Calculated properties

orthorhombic Cs2Cd7Te8 (C222); r²SCAN+rVV10; computed bandgap energy: 0.97 eV
monoclinic FeAs2O7 (C2); r²SCAN+U; computed bandgap energy: 0.00 eV
monoclinic Tl3MoCl5 (C2); r²SCAN+U+rVV10; computed bandgap energy: 2.57 eV
tetragonal RbSr2Br5 (I4/mcm); r²SCAN+rVV10; computed bandgap energy: 5.02 eV
CsCoCl4 (I41/a); r²SCAN+U+rVV10; computed bandgap energy: 1.46 eV
triclinic CuBrCl8 (P-1); DFT (PBE); computed bandgap energy: 0.29 eV
K2CuTaS4 (Fddd); HSE06 hybrid DFT; computed bandgap energy: 3.39 eV
tetragonal CaMoF6 (P4/mnc); r²SCAN+U; computed bandgap energy: 2.01 eV
SrI2-type CaCl2; DD-r²SCANH; computed bandgap energy: 8.94 eV [lab value: CaCl2 (Pnnm): band gap 10.5 eV (single crystal, XPS and quantum yield)]
tetragonal Rb2CoCl5 (P4/mmm); r²SCAN+U+rVV10; computed bandgap energy: 0.66 eV
tetragonal Ba3Sc2O5Cl2 (I4/mmm); HSE06 hybrid DFT; computed bandgap energy: 5.20 eV
BaBeTiO4 (Cm); HSE06 hybrid DFT; computed bandgap energy: 5.83 eV
triclinic PHF2 (P-1); HSE06 hybrid DFT; computed bandgap energy: 4.10 eV
trigonal NaTe3 (P-3c1); HSE06 hybrid DFT; computed bandgap energy: 0.95 eV
monoclinic ThTi2O6 (C2/m); HSE06 hybrid DFT; computed bandgap energy: 4.68 eV
orthorhombic Cs4LaTaP4 (I222); HSE06 hybrid DFT; computed bandgap energy: 1.29 eV